Compound; Symmetry; Method; Bulk modulus [GPa]
orthorhombic EuRe4Si2; No. 65; GGA-PBE; 157
hexagonal CaOsB; No. 194; r²SCAN; 124
hexagonal Hf3Co2IrSn3; No. 189; r²SCAN; 153
Cs3TlV2O6F2; P-3m1; r²SCAN+rVV10; 29